First-principles data

r2SCAN+rVV10 gives C9H9N3O5 [P21] a closest H–N contact distance of 1.02 Å, a closest C–H contact distance of 1.08 Å, a closest O–N contact distance of 1.22 Å, a closest C–O contact distance of 1.23 Å and a distance between nearest carbon atoms of 1.38 Å. r2SCAN+rVV10 predicts that Sr4NCl5 [No. 12] has a mean Bader effective charge QB of Sr of 1.53 e, a mean Bader effective charge QB of N of -2.03 e and a mean Bader effective charge QB of Cl of -0.82 e. r2SCAN+rVV10 gives Ag2MgGaTe4 [No. 82] a closest Ga–Te contact distance of 2.62 Å, a closest Ag–Te contact distance of 2.74 Å and a closest Mg–Te contact distance of 2.78 Å. DFT (r2SCAN) gives RuCuZn4 [C2/m] a ΔEf of -0.10 eV atom⁻¹. DFT (r2SCAN) predicts that LaTaNbRu2 [No. 119] has a closest Nb–Ru contact distance of 2.58 Å, a closest Ta–Ru contact distance of 2.58 Å and a closest La–Ru contact distance of 3.39 Å. r2SCAN with spin–orbit coupling predicts that NaTlAgCl3 [No. 11] has a hole-band spin splitting of 0.00 meV, a linear-in-k valence-band spin-splitting parameter of 0.00 eV Å, a conduction band spin-splitting energy of 0.00 meV and a coefficient α of the linear-in-k spin splitting in the conduction band of 0.00 eV Å. DFT (r2SCAN) gives Ba3Hf2O5S2 [I4/mmm] a 3p-projected electron count per S site in the occupied bands of 5.3 and a normalized first moment of the occupied S 3p projected density of states about the VBM of -1.05 eV. r2SCAN+rVV10 predicts that C20H14Br2 [No. 14] has a ΔE_hull of 124 meV per atom, a cohesion energy of 5.29 eV atom⁻¹ and a density ρ of 1.89 g/cm^3. DFT (r2SCAN) gives NaIr3B2 [No. 191] a CIELAB lightness L* of 66, a CIELAB a* (+ red, − green) of 5, a b* value of -7 and a CIELAB chroma C* of 9. DFT (r2SCAN) predicts that Lu5As2O10Cl [No. 12] has a calculated smallest valence-to-conduction band separation at the same k-point of 3.52 eV. r2SCAN+rVV10 predicts that AgAtCl2 [No. 12] has a closest At–Cl contact distance of 2.66 Å and a closest Ag–Cl contact distance of 2.74 Å. r2SCAN+rVV10 gives TiVSe2I2 [No. 44] an average Bader volume per Ti atom of 10.6 Å^3, an average Bader volume per V atom of 11.4 Å^3, an average Bader volume per Se atom of 31.2 Å^3 and an average Bader volume per I atom of 37.0 Å^3. DFT (r2SCAN) predicts that GdCr2Si2 [I4/mmm] has a dip position in the reflection spectrum of 470 nm and a dip reflectivity R_dip of 43 %. DFT (r2SCAN) gives Sc4Mg3Co2 [P2/m] (remark: metallic, and in good metals electrons carry most of the heat) a bulk/shear modulus ratio of 1.96, a P-wave velocity VP of 5.25 km s⁻¹, a vt of 2.89 km s⁻¹, a Debye-averaged speed of sound of 3.22 km s⁻¹, a ΘD of 351 K and a minimum lattice thermal conductivity κ_min of 0.82 W/(m·K). r2SCAN+rVV10 gives CsAs [P-62m] an electron effective mass of 1.20 m_0. r2SCAN+rVV10 gives NaPb2InI6 [No. 146] a closest Na–I contact distance of 3.17 Å, a closest Pb–I contact distance of 3.18 Å and a closest In–I contact distance of 3.36 Å. DFT (r2SCAN) predicts that La2Pd3ZnSi4 [No. 115] has a density of electronic states at εF of 0.34 per eV per atom. DFT (r2SCAN) gives BaAgAu2Si [No. 123] a volume of 24.4 Å³ per atom. DFT (r2SCAN) gives Ca3Sc2HfAs6 [C2/m] a CIELAB lightness L* of 67, a CIELAB a* (+ red, − green) of -3, a b* value of 8 and a CIELAB chroma C* of 8. r2SCAN+rVV10 predicts that CsCeCuS3 [No. 63] has a main component Vzz of the EFG tensor at Cs of 6.68 ×10²¹ V/m², a Cs-site field-gradient asymmetry parameter of 0.82, a Cs quadrupolar coupling magnitude of 0.554 MHz, a Cs NQR frequency ν_NQR (highest line) of 0.110 MHz, a main component Vzz of the EFG tensor at Ce of 6.39 ×10²¹ V/m² and a Ce-site field-gradient asymmetry parameter of 0.52. DFT (r2SCAN) predicts that MnAu2Zn [No. 123] has a volume of 16.0 Å³ per atom. r2SCAN+U gives NaMn2Al5O12 [No. 55] a total magnetic moment per atom of 0.00 μB/atom. r2SCAN+rVV10 gives La4AsTe2S [No. 10] an average Bader volume per La atom of 23.9 Å^3, an average Bader volume per As atom of 34.6 Å^3, an average Bader volume per Te atom of 41.9 Å^3 and an average Bader volume per S atom of 29.6 Å^3. DFT (r2SCAN) gives Ca2CuTaO6 [No. 11] a density of electronic states at εF of 0.055 per eV per atom.